W2Ni (space group I4/mcm) was studied in PBEsol, where its formation energy from the elements equals 0.07 eV/atom.
HfP2O6F2 (space group No. 164) was studied in r2SCAN (remark: doubtful: it includes the strain energy of another functional's geometry), where its formation energy from the elements equals -3.05 eV/atom.
Within HSE06, CsInSe (cesium indium selenide) (space group No. 129) is found to have a formation energy from the elements of -0.64 eV/atom.
intermetallic CrAg5 (space group No. 12) was studied in optB88-vdW, where its formation energy from the elements equals 0.18 eV/atom.